Computed values

Compound  Case  Method  Remark  Result
wurtzite Ga₀.₆₇Sc₀.₃₃N(0001) capacitor with short-circuited Al(111) electrodes  8 cation planes thick, ordered alloy with zigzag chains of the rarer cation, fcc Al strained to fit the film, single domain, planes counted from the interface that the polarization points away from  r2SCAN+rVV10  not checked against measurements; an electrode reconstructed; an interface reacted  out-of-plane component of the cation–anion relative polar displacement for cation layer 1 2.32 Å; out-of-plane component of the cation–anion relative polar displacement for cation layer 2 0.59 Å; out-of-plane component of the cation–anion relative polar displacement for cation layer 3 0.60 Å; out-of-plane component of the cation–anion relative polar displacement for cation layer 4 0.59 Å; out-of-plane component of the cation–anion relative polar displacement for cation layer 5 0.59 Å; out-of-plane component of the cation–anion relative polar displacement for cation layer 6 0.59 Å
short-circuited thin-film capacitor of (001)-oriented P4mm BaTiO₃ contacted by the RuO₂ planes of two SrRuO₃(001) electrodes  17 cation planes thick, ending in BaO, at -3% biaxial strain, cubic perovskite SrRuO3 strained to fit the film, abrupt single-domain model, planes counted from the interface that the polarization points away from  r2SCAN+rVV10  not checked against measurements  out-of-plane component of the cation–anion relative polar displacement for cation layer 1 0.15 Å; out-of-plane component of the cation–anion relative polar displacement for cation layer 2 0.18 Å; out-of-plane component of the cation–anion relative polar displacement for cation layer 3 0.18 Å; out-of-plane component of the cation–anion relative polar displacement for cation layer 4 0.19 Å; out-of-plane component of the cation–anion relative polar displacement for cation layer 5 0.18 Å; out-of-plane component of the cation–anion relative polar displacement for cation layer 6 0.19 Å
tetragonal (P4mm) PbTiO₃(001) sandwiched between short-circuited Pt(001) electrodes  17 cation planes thick, ending in TiO2, fcc Pt strained to fit the film, abrupt single-domain model, with Hf in place of all the outermost cations at its top interface, polarized toward the top interface, planes counted from the interface that the polarization points away from  r2SCAN+rVV10  not checked against measurements  out-of-plane component of the cation–anion relative polar displacement for cation layer 1 0.33 Å; out-of-plane component of the cation–anion relative polar displacement for cation layer 2 0.52 Å; out-of-plane component of the cation–anion relative polar displacement for cation layer 3 0.38 Å; out-of-plane component of the cation–anion relative polar displacement for cation layer 4 0.54 Å; out-of-plane component of the cation–anion relative polar displacement for cation layer 5 0.38 Å; out-of-plane component of the cation–anion relative polar displacement for cation layer 6 0.54 Å
WN/o-ZrO₂/WN stack in short circuit ((111)-oriented Pca2_1 film, N-terminated (0001) electrodes)  6 cation planes thick, NiAs-type WN strained to fit the film, abrupt single-domain model, polarization counted from cubic fluorite, planes counted from the interface that the polarization points away from  r2SCAN+rVV10  not checked against measurements; an electrode reconstructed  out-of-plane component of the cation–anion relative polar displacement for cation layer 1 0.00 Å; out-of-plane component of the cation–anion relative polar displacement for cation layer 2 0.09 Å; out-of-plane component of the cation–anion relative polar displacement for cation layer 3 0.10 Å; out-of-plane component of the cation–anion relative polar displacement for cation layer 4 0.11 Å; out-of-plane component of the cation–anion relative polar displacement for cation layer 5 0.11 Å; out-of-plane component of the cation–anion relative polar displacement for cation layer 6 0.19 Å
wurtzite AlN(0001) capacitor with short-circuited Rh(001) electrodes  8 cation planes thick, fcc Rh strained to fit the film, abrupt single-domain model, planes counted from the interface that the polarization points away from  r2SCAN+rVV10  not checked against measurements  out-of-plane component of the cation–anion relative polar displacement for cation layer 1 0.54 Å; out-of-plane component of the cation–anion relative polar displacement for cation layer 2 0.59 Å; out-of-plane component of the cation–anion relative polar displacement for cation layer 3 0.59 Å; out-of-plane component of the cation–anion relative polar displacement for cation layer 4 0.59 Å; out-of-plane component of the cation–anion relative polar displacement for cation layer 5 0.59 Å; out-of-plane component of the cation–anion relative polar displacement for cation layer 6 0.59 Å
shorted metal/AlN/metal structure ((0001)-oriented wurtzite film, Ru(0001) electrodes)  6 cation planes thick, hcp Ru strained to fit the film, abrupt single-domain model, planes counted from the interface that the polarization points away from  r2SCAN+rVV10  not checked against measurements  out-of-plane component of the cation–anion relative polar displacement for cation layer 1 0.57 Å; out-of-plane component of the cation–anion relative polar displacement for cation layer 2 0.59 Å; out-of-plane component of the cation–anion relative polar displacement for cation layer 3 0.59 Å; out-of-plane component of the cation–anion relative polar displacement for cation layer 4 0.59 Å; out-of-plane component of the cation–anion relative polar displacement for cation layer 5 0.59 Å; out-of-plane component of the cation–anion relative polar displacement for cation layer 6 0.63 Å
shorted thin-film capacitor of wurtzite-structured Al₀.₆₇Sc₀.₃₃N(0001) with Zr-terminated ZrN(111) as top and bottom electrodes  8 cation planes thick, ordered alloy with zigzag chains of the rarer cation, rock-salt ZrN strained to fit the film, abrupt single-domain model, planes counted from the interface that the polarization points away from  r2SCAN+rVV10  not checked against measurements  out-of-plane component of the cation–anion relative polar displacement for cation layer 1 0.51 Å; out-of-plane component of the cation–anion relative polar displacement for cation layer 2 0.49 Å; out-of-plane component of the cation–anion relative polar displacement for cation layer 3 0.49 Å; out-of-plane component of the cation–anion relative polar displacement for cation layer 4 0.49 Å; out-of-plane component of the cation–anion relative polar displacement for cation layer 5 0.49 Å; out-of-plane component of the cation–anion relative polar displacement for cation layer 6 0.49 Å
a shorted capacitor of polar (Pca21) Hf0.5Zr0.5O2 (111) between Si-ended CoSi2(111) electrodes  6 cation planes thick, ordered alloy, fluorite-type CoSi2 strained to fit the film, abrupt single-domain model, polarization counted from cubic fluorite, planes counted from the interface that the polarization points away from  r2SCAN+rVV10  not checked against measurements  out-of-plane component of the cation–anion relative polar displacement for cation layer 1 0.13 Å; out-of-plane component of the cation–anion relative polar displacement for cation layer 2 0.18 Å; out-of-plane component of the cation–anion relative polar displacement for cation layer 3 0.17 Å; out-of-plane component of the cation–anion relative polar displacement for cation layer 4 0.17 Å; out-of-plane component of the cation–anion relative polar displacement for cation layer 5 0.17 Å; out-of-plane component of the cation–anion relative polar displacement for cation layer 6 0.22 Å
wurtzite Ga₀.₆₇Sc₀.₃₃N(0001) capacitor with N-terminated WN(0001) electrodes under short-circuit boundary conditions  8 cation planes thick, ordered alloy with zigzag chains of the rarer cation, NiAs-type WN strained to fit the film, abrupt single-domain model, planes counted from the interface that the polarization points away from  r2SCAN+rVV10  not checked against measurements; an electrode reconstructed  out-of-plane component of the cation–anion relative polar displacement for cation layer 1 0.49 Å; out-of-plane component of the cation–anion relative polar displacement for cation layer 2 0.56 Å; out-of-plane component of the cation–anion relative polar displacement for cation layer 3 0.57 Å; out-of-plane component of the cation–anion relative polar displacement for cation layer 4 0.57 Å; out-of-plane component of the cation–anion relative polar displacement for cation layer 5 0.57 Å; out-of-plane component of the cation–anion relative polar displacement for cation layer 6 0.55 Å
a shorted capacitor of wurtzite Ga0.67Sc0.33N (0001) between Ti(0001) electrodes  8 cation planes thick, ordered alloy with zigzag chains of the rarer cation, hcp Ti strained to fit the film, single domain, planes counted from the interface that the polarization points away from  r2SCAN+rVV10  not checked against measurements; an electrode reconstructed; an interface reacted  out-of-plane component of the cation–anion relative polar displacement for cation layer 1 3.04 Å; out-of-plane component of the cation–anion relative polar displacement for cation layer 2 0.61 Å; out-of-plane component of the cation–anion relative polar displacement for cation layer 3 0.60 Å; out-of-plane component of the cation–anion relative polar displacement for cation layer 4 0.59 Å; out-of-plane component of the cation–anion relative polar displacement for cation layer 5 0.59 Å; out-of-plane component of the cation–anion relative polar displacement for cation layer 6 0.61 Å
short-circuited thin-film capacitor of (001)-oriented P4mm KNbO₃ contacted by the SrO planes of two SrVO₃(001) electrodes  17 cation planes thick, ending in NbO2, cubic perovskite SrVO3 strained to fit the film, abrupt single-domain model, planes counted from the interface that the polarization points away from  r2SCAN+rVV10  not checked against measurements  out-of-plane component of the cation–anion relative polar displacement for cation layer 1 0.17 Å; out-of-plane component of the cation–anion relative polar displacement for cation layer 2 0.11 Å; out-of-plane component of the cation–anion relative polar displacement for cation layer 3 0.14 Å; out-of-plane component of the cation–anion relative polar displacement for cation layer 4 0.09 Å; out-of-plane component of the cation–anion relative polar displacement for cation layer 5 0.14 Å; out-of-plane component of the cation–anion relative polar displacement for cation layer 6 0.08 Å
short-circuited VN(110)/wurtzite AlN(0001)/VN(110) capacitor  8 cation planes thick, rock-salt VN strained to fit the film, abrupt single-domain model, planes counted from the interface that the polarization points away from  r2SCAN+rVV10  not checked against measurements; the electrode is strained by up to 7.3%; an electrode reconstructed  out-of-plane component of the cation–anion relative polar displacement for cation layer 1 0.58 Å; out-of-plane component of the cation–anion relative polar displacement for cation layer 2 0.57 Å; out-of-plane component of the cation–anion relative polar displacement for cation layer 3 0.58 Å; out-of-plane component of the cation–anion relative polar displacement for cation layer 4 0.58 Å; out-of-plane component of the cation–anion relative polar displacement for cation layer 5 0.58 Å; out-of-plane component of the cation–anion relative polar displacement for cation layer 6 0.58 Å
shorted FeCAP made of (111)-oriented Pca21 Hf₀.₅Zr₀.₅O₂ and Ru(0001) electrodes  6 cation planes thick, ordered alloy, hcp Ru strained to fit the film, abrupt single-domain model, polarization counted from cubic fluorite, with 1 O removed for each outermost cation at its top interface, polarized toward the top interface, planes counted from the interface that the polarization points away from  r2SCAN+rVV10  not checked against measurements  out-of-plane component of the cation–anion relative polar displacement for cation layer 1 0.13 Å; out-of-plane component of the cation–anion relative polar displacement for cation layer 2 0.16 Å; out-of-plane component of the cation–anion relative polar displacement for cation layer 3 0.15 Å; out-of-plane component of the cation–anion relative polar displacement for cation layer 4 0.15 Å; out-of-plane component of the cation–anion relative polar displacement for cation layer 5 0.14 Å
Pca2_1 Hf₀.₅Zr₀.₅O₂(111) ferroelectric capacitor with V(111) electrodes under short-circuit boundary conditions  6 cation planes thick, ordered alloy, bcc V strained to fit the film, abrupt single-domain model, polarization counted from cubic fluorite, planes counted from the interface that the polarization points away from  r2SCAN+rVV10  not checked against measurements; an electrode reconstructed  out-of-plane component of the cation–anion relative polar displacement for cation layer 1 0.18 Å; out-of-plane component of the cation–anion relative polar displacement for cation layer 2 0.18 Å; out-of-plane component of the cation–anion relative polar displacement for cation layer 3 0.18 Å; out-of-plane component of the cation–anion relative polar displacement for cation layer 4 0.18 Å; out-of-plane component of the cation–anion relative polar displacement for cation layer 5 0.17 Å; out-of-plane component of the cation–anion relative polar displacement for cation layer 6 0.17 Å
wurtzite AlN(0001) capacitor with short-circuited W(111) electrodes  8 cation planes thick, bcc W strained to fit the film, abrupt single-domain model, planes counted from the interface that the polarization points away from  r2SCAN+rVV10  not checked against measurements  out-of-plane component of the cation–anion relative polar displacement for cation layer 1 0.58 Å; out-of-plane component of the cation–anion relative polar displacement for cation layer 2 0.58 Å; out-of-plane component of the cation–anion relative polar displacement for cation layer 3 0.58 Å; out-of-plane component of the cation–anion relative polar displacement for cation layer 4 0.58 Å; out-of-plane component of the cation–anion relative polar displacement for cation layer 5 0.58 Å; out-of-plane component of the cation–anion relative polar displacement for cation layer 6 0.58 Å
a shorted capacitor of tetragonal (P4mm) KNbO3 (001) between Ag(001) electrodes  17 cation planes thick, ending in KO, fcc Ag strained to fit the film, abrupt single-domain model, planes counted from the interface that the polarization points away from  r2SCAN+rVV10  not checked against measurements  out-of-plane component of the cation–anion relative polar displacement for cation layer 1 0.26 Å; out-of-plane component of the cation–anion relative polar displacement for cation layer 2 0.04 Å; out-of-plane component of the cation–anion relative polar displacement for cation layer 3 0.07 Å; out-of-plane component of the cation–anion relative polar displacement for cation layer 4 0.08 Å; out-of-plane component of the cation–anion relative polar displacement for cation layer 5 0.04 Å; out-of-plane component of the cation–anion relative polar displacement for cation layer 6 0.08 Å
tetragonal (P4mm) BaTiO₃(001) sandwiched between short-circuited Pd(001) electrodes  17 cation planes thick, ending in BaO, fcc Pd strained to fit the film, abrupt single-domain model, planes counted from the interface that the polarization points away from  r2SCAN+rVV10  not checked against measurements  out-of-plane component of the cation–anion relative polar displacement for cation layer 1 0.25 Å; out-of-plane component of the cation–anion relative polar displacement for cation layer 2 0.09 Å; out-of-plane component of the cation–anion relative polar displacement for cation layer 3 0.13 Å; out-of-plane component of the cation–anion relative polar displacement for cation layer 4 0.12 Å; out-of-plane component of the cation–anion relative polar displacement for cation layer 5 0.11 Å; out-of-plane component of the cation–anion relative polar displacement for cation layer 6 0.13 Å
a shorted capacitor of wurtzite Al0.67Sc0.33N (0001) between Pt(111) electrodes  8 cation planes thick, ordered alloy with zigzag chains of the rarer cation, fcc Pt strained to fit the film, abrupt single-domain model, with 1/3 N added for each outermost cation at its top interface, polarized toward the top interface, planes counted from the interface that the polarization points away from  r2SCAN+rVV10  not checked against measurements  out-of-plane component of the cation–anion relative polar displacement for cation layer 1 0.44 Å; out-of-plane component of the cation–anion relative polar displacement for cation layer 2 0.52 Å; out-of-plane component of the cation–anion relative polar displacement for cation layer 3 0.51 Å; out-of-plane component of the cation–anion relative polar displacement for cation layer 4 0.51 Å; out-of-plane component of the cation–anion relative polar displacement for cation layer 5 0.51 Å; out-of-plane component of the cation–anion relative polar displacement for cation layer 6 0.50 Å
a shorted capacitor of wurtzite Al0.67Sc0.33N (0001) between Al(001) electrodes  8 cation planes thick, ordered alloy with zigzag chains of the rarer cation, fcc Al strained to fit the film, abrupt single-domain model, planes counted from the interface that the polarization points away from  r2SCAN+rVV10  not checked against measurements; an electrode reconstructed  out-of-plane component of the cation–anion relative polar displacement for cation layer 1 0.52 Å; out-of-plane component of the cation–anion relative polar displacement for cation layer 2 0.53 Å; out-of-plane component of the cation–anion relative polar displacement for cation layer 3 0.52 Å; out-of-plane component of the cation–anion relative polar displacement for cation layer 4 0.52 Å; out-of-plane component of the cation–anion relative polar displacement for cation layer 5 0.52 Å; out-of-plane component of the cation–anion relative polar displacement for cation layer 6 0.52 Å
a shorted capacitor of wurtzite GaN (0001) between W(110) electrodes  8 cation planes thick, bcc W strained to fit the film, single domain, planes counted from the interface that the polarization points away from  r2SCAN+rVV10  not checked against measurements; an interface reacted  out-of-plane component of the cation–anion relative polar displacement for cation layer 1 1.01 Å; out-of-plane component of the cation–anion relative polar displacement for cation layer 2 0.64 Å; out-of-plane component of the cation–anion relative polar displacement for cation layer 3 0.65 Å; out-of-plane component of the cation–anion relative polar displacement for cation layer 4 0.65 Å; out-of-plane component of the cation–anion relative polar displacement for cation layer 5 0.65 Å; out-of-plane component of the cation–anion relative polar displacement for cation layer 6 0.65 Å
shorted thin-film capacitor of wurtzite-structured Al₀.₆₇Sc₀.₃₃N(0001) with Ti-terminated TiN(111) as top and bottom electrodes  8 cation planes thick, ordered alloy with zigzag chains of the rarer cation, rock-salt TiN strained to fit the film, abrupt single-domain model, with 2/3 N added for each outermost cation at its top interface, polarized away from the top interface, planes counted from the interface that the polarization points away from  r2SCAN+rVV10  not checked against measurements; the electrode is strained by up to 5.6%; an electrode reconstructed  out-of-plane component of the cation–anion relative polar displacement for cation layer 1 0.50 Å; out-of-plane component of the cation–anion relative polar displacement for cation layer 2 0.50 Å; out-of-plane component of the cation–anion relative polar displacement for cation layer 3 0.51 Å; out-of-plane component of the cation–anion relative polar displacement for cation layer 4 0.51 Å; out-of-plane component of the cation–anion relative polar displacement for cation layer 5 0.50 Å; out-of-plane component of the cation–anion relative polar displacement for cation layer 6 0.50 Å
wurtzite AlN(0001) capacitor with short-circuited Pt(110) electrodes  8 cation planes thick, fcc Pt strained to fit the film, abrupt single-domain model, planes counted from the interface that the polarization points away from  r2SCAN+rVV10  not checked against measurements; an electrode reconstructed  out-of-plane component of the cation–anion relative polar displacement for cation layer 1 0.52 Å; out-of-plane component of the cation–anion relative polar displacement for cation layer 2 0.58 Å; out-of-plane component of the cation–anion relative polar displacement for cation layer 3 0.58 Å; out-of-plane component of the cation–anion relative polar displacement for cation layer 4 0.58 Å; out-of-plane component of the cation–anion relative polar displacement for cation layer 5 0.59 Å; out-of-plane component of the cation–anion relative polar displacement for cation layer 6 0.59 Å
short-circuited thin-film capacitor of (001)-oriented P4mm PbTiO₃ contacted by the SrO planes of two SrRuO₃(001) electrodes  25 cation planes thick, ending in TiO2, cubic perovskite SrRuO3 strained to fit the film, abrupt single-domain model, planes counted from the interface that the polarization points away from  r2SCAN+rVV10  not checked against measurements  out-of-plane component of the cation–anion relative polar displacement for cation layer 1 0.24 Å; out-of-plane component of the cation–anion relative polar displacement for cation layer 2 0.27 Å; out-of-plane component of the cation–anion relative polar displacement for cation layer 3 0.23 Å; out-of-plane component of the cation–anion relative polar displacement for cation layer 4 0.28 Å; out-of-plane component of the cation–anion relative polar displacement for cation layer 5 0.22 Å; out-of-plane component of the cation–anion relative polar displacement for cation layer 6 0.28 Å
a shorted capacitor of wurtzite Al0.67Sc0.33N (0001) between W(110) electrodes  6 cation planes thick, ordered alloy with zigzag chains of the rarer cation, bcc W strained to fit the film, abrupt single-domain model, planes counted from the interface that the polarization points away from  r2SCAN+rVV10  not checked against measurements  out-of-plane component of the cation–anion relative polar displacement for cation layer 1 0.55 Å; out-of-plane component of the cation–anion relative polar displacement for cation layer 2 0.53 Å; out-of-plane component of the cation–anion relative polar displacement for cation layer 3 0.53 Å; out-of-plane component of the cation–anion relative polar displacement for cation layer 4 0.53 Å; out-of-plane component of the cation–anion relative polar displacement for cation layer 5 0.52 Å; out-of-plane component of the cation–anion relative polar displacement for cation layer 6 0.56 Å